* Si4O5N2 on Si(001), Si dangling bond (backed by three Si, a centre of the Pb family) with added S near the interface, 0.9 Å into the Si from interface 1: DFT (r2SCAN) (remark: one site in one model; the site was built around H, so may be tight; a lower structure may be missing; the passivant also bonds to other atoms; includes a wider rearrangement of the stack; not checked against measurements) passivation reaction energy (negative if exothermic) exchanging atoms with orthorhombic S8 (Fermi level at mid-gap of Si) -0.53 eV, passivation reaction energy (negative if exothermic) from H2S, releasing H2 (Fermi level at mid-gap of Si) -0.25 eV
* Mo(110), with half a layer of O in threefold hollows (2×1), O atom (in C5O5W; bonded to C; O-C 1.13 Å) of reacted W(CO)6 (split into C5O5W (on Mo and O) and CO (on Mo)), coverage 0.89 per nm²: PBEsol ΔSCF on r2SCAN+rVV10 geometries (remark: its lab check passed, but had no case like this; other products may be lower) O 1s binding energy (referenced to the Fermi level, calibrated to one measured line) 533.00 eV
* D022 TaNi3, r2SCAN structure: PBEsol + Boltzmann transport with a constant mean free path (remark: the same calculation in r2SCAN missed its lab check) ordinary low-field Hall coefficient RH for B ∥ a at 295 K (negative for electrons) 1.20 ×10⁻¹⁰ m³/C, ordinary weak-field Hall coefficient at 295 K with the field along the c axis (negative for electron-like carriers) 0.450 ×10⁻¹⁰ m³/C, ordinary ⟨RH⟩ (295 K, B → 0, orientation average) 0.951 ×10⁻¹⁰ m³/C
* Ru_2 cluster adsorbed on Rh(111), lowest flat-lying form: DFT (PBEsol) (remark: its magnetic state differs between methods) minimum intra-cluster Ru-Ru bond length 2.27 angstrom, distance to the nearest surface Rh atom 2.37 angstrom, net atomic charge summed over the cluster, Bader method 0.27 e, μ_spin(cluster), Hirshfeld 0.0 μ_B, energy to detach the cluster from the support with its shape held frozen (positive if bound) 7.70 eV
* an isolated pair of neutral Ni and Hf atoms, lowest electronic state found, head-on collision, by centre-of-mass energy: scalar-relativistic LDA (remark: not checked against measurements; lacks spin-orbit coupling, which matters here) closest-approach distance at 1 eV 1.581 angstrom, closest-approach distance at 3 eV 1.531 angstrom, closest-approach distance at 10 eV 1.417 angstrom, closest-approach distance at 30 eV 1.256 angstrom, closest-approach distance at 100 eV 1.043 angstrom
* GaN(10-10) fully covered by NH2 on the top Ga sites and H on the top N sites, one per site, reaction N-H* + GaMe3 → N-GaMe2* + CH4 (first ligand exchange), 0.99 nm² cell: transition-state theory on rev-vdW-DF2//r2SCAN+rVV10 (remark: r2SCAN+rVV10 missed its lab check on barriers; a higher saddle may lie on the way) log10 of the rate constant in s⁻¹ from the adsorbed state at 100 °C -4.0, log10 of the rate constant in s⁻¹ from the adsorbed state at 200 °C -0.4, log10 of the rate constant in s⁻¹ from the adsorbed state at 300 °C 1.8, log10 of the rate constant in s⁻¹ from the adsorbed state at 400 °C 3.5
* amorphous In-Ga-Zn oxide (In:Ga:Zn = 1:1:2), random atom, defect-free: LAK ΔSCF on r2SCAN geometries (remark: not checked against measurements; a learned potential made the glass) O 1s ⟨ΔEb⟩ over 48 sites (zero at the mean O binding energy of the film without defects) -0.04 eV, O 1s BE shift vs. the defect-free film's O mean (lowest of 48 sites) -0.97 eV, O 1s core-level shift (CLS) from the mean O 1s BE of the defect-free film, maximum across 48 sites 1.50 eV, site-to-site variation (1σ) in the O 1s core-level shift across 48 sites 0.44 eV, ΔEB(O 1s) averaged over the 4 sites with a first coordination shell of 2 Ga and 1 Zn, measured from the mean O value in the film without defects 0.33 eV, ΔEB(O 1s) averaged over the 4 sites with a first coordination shell of 1 Ga and 2 Zn, measured from the mean O value in the film without defects -0.18 eV
* cubic diamond (C), copper at a substitutional site, charge -1, spin 1, about C2v symmetry, nucleus: C with 4 C at 1.50 to 1.56 Å, 2.61 Å from the atom with the most spin, mean of 4 alike: PBEsol on HSE06 geometries isotropic ¹³C hyperfine coupling constant -5.08 MHz, dipolar ¹³C hyperfine coupling constant T (A∥ = a_iso + 2T) 0.78 MHz, Voronoi atomic spin population ρ 0.006 electrons
* reaction CpH* → (Cp)* + H* on Ni/Si-terminated NiSi(010) (axes b < a < c): RPBE//rev-vdW-DF2 (remark: not checked against measurements) ΔrE for separately adsorbed species 0.05 eV
* gas-phase reaction InMe2Cl + H2O → InMeCl(OH) + CH4: PBE0-D3(BJ) (remark: not checked against measurements; the barrier from the reactants' complex may be much higher) one-step enthalpic barrier at 298 K, measured from the isolated reactants 52.1 kJ/mol, S(TS) − ΣS(separated reactants) at 298 K and 1 bar, one step -138 J/(mol K)
* L10 PtHg, r2SCAN structure: r2SCAN with spin–orbit coupling + Boltzmann transport with a constant mean free path (remark: the same calculation in r2SCAN missed its lab check; the mean Hall coefficient's sign depends on the scattering that is assumed) ordinary low-field Hall coefficient RH for B ∥ a at 295 K (negative for electrons) -0.285 ×10⁻¹⁰ m³/C, ordinary weak-field Hall coefficient at 295 K with the field along the c axis (negative for electron-like carriers) 1.84 ×10⁻¹⁰ m³/C, ordinary ⟨RH⟩ (295 K, B → 0, orientation average) 0.423 ×10⁻¹⁰ m³/C
* short-circuited Al(110)/wurtzite AlN(0001)/Al(110) capacitor, 8 cation planes thick, fcc Al strained to fit the film, abrupt single-domain model, planes counted from the interface that the polarization points away from: r2SCAN+rVV10 (remark: not checked against measurements) cation–anion polar displacement along the film normal in cation plane 1 0.60 angstrom, cation–anion polar displacement along the film normal in cation plane 2 0.59 angstrom, cation–anion polar displacement along the film normal in cation plane 3 0.59 angstrom, cation–anion polar displacement along the film normal in cation plane 4 0.59 angstrom, cation–anion polar displacement along the film normal in cation plane 5 0.59 angstrom, cation–anion polar displacement along the film normal in cation plane 6 0.59 angstrom